DFT results

With transition-state theory on RPBE with r2SCAN+rVV10's prefactor, we obtain for a single Cr adatom on TiN(111), with a full layer of O in the places of the next N (remark: the same calculation in r2SCAN+rVV10 missed its lab check on barriers; an idealized termination; only a scale, as the barrier is under 3 kT) a hopping rate per path in the easiest direction at 400 °C of 1.8e+11 s⁻¹.

With HISS, we obtain for O interstitial close to the Si(001)/HfO2 interface (0.7 Å into the Si from interface 1, the upper (001) face of Si against HfO2, bonded to 2 Si at charge 0, bonded to 1 Hf + 2 Si at charge -2) (remark: one site in one model; one charge is only metastable; not converged with the cell's size; the same calculation in HSE06 missed its lab check) an Et − Ev (0/-1), Si of 2.89 eV.

Calculations on an F atom (bonded to C, and to Hf of the surface) of intact adsorbed CH2F2 on OH-terminated amorphous HfO2 (6.7 OH nm⁻²) (coverage 0.84 per nm²) with r2SCAN on r2SCAN+rVV10 geometries (remark: one small patch, and a learned potential made the glass) yield a net Bader charge of the fluorine atom in the ground state of -0.68 e, a F Bader charge (core-hole state, incl. hole charge) of 0.05 e and a change in adsorbate Bader electron population from the ground state to the core-hole state (overestimates electron transfer) of 0.10.

With RPBE, we obtain for La diffusion along the coincidence interface of Rh(111) with Al-terminated α-Al2O3(0001) (matched at 3:1 surface cells, rotated by 30°, Al2O3 strained by -2.2% and -2.2%) (remark: the same calculation in r2SCAN missed its lab check; an idealized interface; the cell's two interfaces act on each other across the thin layer) an activation enthalpy of diffusion in the [-101] direction, including any defect formation enthalpy of 2.41 eV, an activation enthalpy of diffusion in the [1-21] direction, including any defect formation enthalpy of 2.41 eV, an activation energy difference relative to bulk diffusion, along the easiest direction of -0.12 eV and an activation enthalpy of s·δ·Dgb relative to volume diffusion, lowest-energy direction of -3.23 eV.

With r2SCAN+rVV10, we obtain for the etch step (*N)2Si(OH)2 + H2O(g) + H2O(g) → (*N)Si(OH)3 + *NH + H2O(g) (H2O breaking the Si-N back bond, with a second H2O as the proton's relay; once the site has reacted with 1 H2O) on β-Si3N4(10-10) with surface group densities of 4.5 nm⁻² for NH2 and 4.5 nm⁻² for NH (1.32 nm² cell) a d(Si–O) of the new bond in the product of 1.64 Å and a d(N–H) of the new bond in the product of 1.01 Å.

Calculations on the conversion of surface-bound CH3CH2OH to surface-bound CH3CHOH and one H adatom on Ru(0001) with acac preadsorbed at an areal density of 2.5 nm⁻² (1.59 nm² cell, acac: acetylacetonate) with RPBE//rev-vdW-DF2 yield a transition-state energy relative to the separately adsorbed products of 0.79 eV.

Calculations on a Zn atom (bonded to 4 O; 3.16 Å from the defect) at interstitial H (charge -1; as H on metal; nearest metals In at 1.9 Å, In at 2.0 Å, Zn at 2.9 Å, In at 3.1 Å and In at 3.1 Å) in amorphous ternary oxide containing indium and zinc in a mole ratio of 2 to 1 with LAK on r2SCAN geometries (remark: such values missed their lab check; a learned potential made the glass; usually not the lowest form at this charge) yield a ⁶⁷Zn quadrupole coupling C_Q (eQV_zz/h) of 28.2 MHz.

Calculations on vacant Ga site near the interface of pseudomorphic In0.5Ga0.5As on InP(001) (8.1 Å into the In0.5Ga0.5As from interface 1, at a site bonded to 4 As) with HSE06 (remark: one site in one model; a metastable level; a broken-symmetry spin state; this method missed its lab check) yield a vertical charge transition level above the In0.5Ga0.5As VBM (charge -1 → -2) of 0.33 eV, an E(q = -2, geometry of q = -1) − E(q = -2, relaxed geometry) of 0.12 eV, a vertical charge transition level above the In0.5Ga0.5As VBM (charge -2 → -1) of 0.10 eV, an E(q = -1, geometry of q = -2) − E(q = -1, relaxed geometry) of 0.11 eV and a mass-weighted structural difference between the equilibrium geometries in charge states -1 and -2 of 3.0 amu^½ Å.

Calculations on a Hf atom occupying an Al lattice site paired with a N atom occupying an O lattice site in rhombohedral LAO (charge 0, C1 symmetry, local vibrational mode: the only one found about its light atoms, an asymmetric Al-N-Hf stretch) with HSE06 at r2SCAN's lattice (remark: its lab check passed, but had no case like this; the structure changed as it relaxed) yield a harmonic wavenumber of 970 1/cm.

Calculations on initially clean Si(111)-(2×2) adatom–rest-atom surface after adsorption of 5.2 I atoms per nm² (1.53 nm² cell) with r2SCAN+rVV10 (remark: a rebuilt layer, which a real surface needn't reach; from a provisional projection) yield an average back-bond ICOHP to Si before surface modification (bonds that stay intact, surface Si that receives 1 added I) of -4.93 eV and a mean ICOHP of the intact Si–Si back bonds after modification, for surface Si bonded to 1 added I of -5.08 eV.

Calculations on near-interfacial V_O in an amorphous Al2O3/SiO2 bilayer, both layers amorphous (6.1 Å into the amorphous SiO2 from interface 1, total charge +1, reaction: among the atoms of Si-H-Si, a step that breaks Si-H and forms O-H) with HSE06 (remark: one path at one site in one model; may include a change elsewhere in the stack; not checked against measurements) yield a reaction energy, ΔE of 2.16 eV.

Calculations on the gas-phase ligand exchange Ga(CH3)3 + Al(N(CH3)2)3 → Ga(N(CH3)2)(CH3)2 + Al(N(CH3)2)2(CH3) with ωB97X-D3(BJ) yield a newly formed Ga–N bond distance in product 1 of 1.83 Å, a first-product Mayer bond order for the newly created Ga–N bond of 1.11, a q_Hirshfeld(Ga) in product 1 of 0.51 e, a length of the newly formed Al–C bond in the second product of 1.95 Å, a Mayer bond order between the newly bonded Al and C atoms in the second product of 1.10 and a charge on the aluminum centre in the second product by Hirshfeld partitioning of 0.57 e.

Calculations on SiCl2I2 on a NiSi(010) surface terminated by both Ni and Si atoms (indexed with b < a < c) with rev-vdW-DF2 (remark: this method missed its lab check) yield a ΔE_ads (negative for stable adsorption) of -0.86 eV and a ΔE_form (ref. HCl(g), SiH4(g), HI(g), H2(g)) of -3.73 eV.

Calculations on the aqueous equilibrium [Ba(H2O)9]²⁺ + Br⁻ ⇌ [BaBr(H2O)7]⁺ + 2 H2O with r2SCAN-D4/SMD//B3LYP-D4 with no outer waters (remark: the same calculation in ωB97M-V/SMD missed its lab check; the method's mean absolute error on like measurements is 10.1 log units) yield a lg K for complex formation at 25 °C of 3.8.

With optB86b-vdW on r2SCAN geometries, we obtain for dissolved Ag in Al (Fm-3m) (remark: the same calculation in r2SCAN missed its lab check on differences between solutes) an activation energy for vacancy-mediated diffusion at equilibrium, referenced to the most stable site of 1.04 eV.

Calculations on the conversion of surface-bound NH3 to surface-bound NH2 and one H adatom on Mo(110) with acac preadsorbed at an areal density of 1.7 nm⁻² (1.75 nm² cell, acac: acetylacetonate) with r2SCAN+rVV10//rev-vdW-DF2 (remark: the same calculation in rev-vdW-DF2 missed its lab check on clean surfaces' barriers; the search may have missed a lower arrangement of the layer) yield an energy barrier for the surface reaction from the adsorbed initial state of 0.77 eV and a transition-state energy relative to the separately adsorbed products of 1.85 eV.

Calculations on a short-circuited MoSi2(110)/wurtzite Al0.86B0.14N(0001)/MoSi2(110) capacitor (8 cation planes thick, ordered alloy with zigzag chains of the rarer cation, tetragonal MoSi2 strained to fit the film, abrupt single-domain model) with r2SCAN+rVV10 (remark: not checked against measurements; an electrode reconstructed) yield an out-of-plane polarization at the film center normalized to the bulk value of 100 %.

With r2SCAN, we obtain for a Zn atom occupying a Si lattice site in β-silicon carbide (net spin 1 μB at charge -1 and 0 μB at charge -2) (remark: from an extrapolated curve; such values missed their lab check) a lattice relaxation energy in charge state -1, starting from the relaxed structure of charge state -2 of 0.29 eV and a Huang-Rhys parameter for charge state -1, from the relaxed geometry of charge state -2 of 5.1.

With ωB97M-V/SMD//B3LYP-D4, we obtain for the aqueous cleavage of the Ge-Ge bond of Ge(OH)2-Ge on an edge of a ten-atom cage cut from germanium and capped with H, as on a (100) face (a cluster model of germanium) by F⁻ (3 further explicit waters, etchant at 1 mol/L, associative path) (remark: this method missed its lab check) a Gibbs free energy of the reactant complex relative to the separated reactants at 25 °C of 21.5 kJ mol⁻¹, a ΔG‡(TS1) vs. separated reactants (Ge–F formation, 25 °C) of 69.5 kJ mol⁻¹, a relative Gibbs energy of intermediate 1 (adduct, 25 °C, separated reactants = 0) of 40.7 kJ mol⁻¹, a Gibbs free energy ΔG at 25 °C of the second transition state, in which the Ge–Ge bond breaks, referenced to infinitely separated reactants of 95.2 kJ mol⁻¹, a second-intermediate free energy referenced to the free reactants (bond broken, entering group bonded to the centre, 25 °C) of 90.9 kJ mol⁻¹ and a Gibbs free energy of TS3 (H transfer) relative to the separated reactants at 25 °C of 122.5 kJ mol⁻¹.

Calculations on an O atom (bonded to 2 Ga and 1 Zn; 3.99 Å from the defect) at interstitial H (charge +1; as a hydroxyl; nearest metals Ga at 2.3 Å, Ga at 2.3 Å, Zn at 2.4 Å, Ga at 2.7 Å and Zn at 3.0 Å) in amorphous ternary oxide containing gallium and zinc in a mole ratio of 1 to 1 with r2SCAN (remark: not checked against measurements; a learned potential made the glass; includes a lasting rearrangement of the glass; without the cell's charged background, about 0.2 eV higher per unit of positive charge; with the core hole its sign may differ) yield an O 1s binding energy shift in the initial-state approximation, relative to the O mean in the pristine film of 0.26 eV and an initial-state oxygen 1s core-electron binding energy minus that of the same atom without the defect of 0.08 eV.

With HSE06 ΔSCF, we obtain for a Zr atom (bonded to 6 O at 1.98 to 2.41 Å; 7.3 Å from the defect's centre; 1.5 Å into the orthorhombic Hf0.5Zr0.5O2 from the interface) at an O vacancy with added H (charge +3; 1.4 Å into the amorphous SiO2 from the interface) in a stack of orthorhombic Hf0.5Zr0.5O2(100) slab supported on non-crystalline SiO2 (remark: atoms' shifts narrowly missed their lab check; one small model of the interface; the alloy is an ordered stand-in; includes a wider rearrangement of the stack; atoms move off their sites; the passivant doesn't stay bonded at the defect) a ΔBE (Zr 3d, same atom, with defect minus without) of 0.63 eV.

Calculations on a Pca2_1 ZrO2 (011) slab in vacuum (12 cation layers) (polar axis c, with 3 H2O taken up on each face and 1 × (H⁺ taken off on the positive face and H⁺ added on the negative face) per 38 Å² cell) with one-shot HSE06 on r2SCAN+rVV10 orbitals and geometries (remark: not checked against measurements; the bare film is only metastable) yield a total adsorption energy E_ads of H2O per cell, referenced to the clean film (negative = exothermic) of -8.719 eV.

With PBEsol on r2SCAN geometries, we obtain for an Y atom dissolved interstitially in amorphous TiN (relaxed from the largest voids, mean over sites) (remark: the same calculation in r2SCAN missed its lab check; a learned potential made the glass; single hops understate the barrier to diffusion) a migration barrier of the lowest-energy single hop, relative to its starting site of 2.20 eV.

With PBE0-D3(BJ) on r2SCAN+rVV10 geometries, we obtain for the reaction As-Se + NH3 → As-NH2 + H-Se of one molecule with one As-Se bond in non-crystalline As2Se3 (at one 2.43 Å bond picked for a low transition state and for a low product, with the attacked As bonded to 3 Se, and the leaving Se to 2 As at an angle of 91° to the bond) (remark: barely checked against measurements; a learned potential made the glass; probably about 0.2 eV too low, to judge by coupled cluster on molecules) a transition-state energy relative to the gas-phase molecule and pristine glass of 0.68 eV and an activation energy relative to the molecule's lowest-energy state next to the bond of 1.00 eV.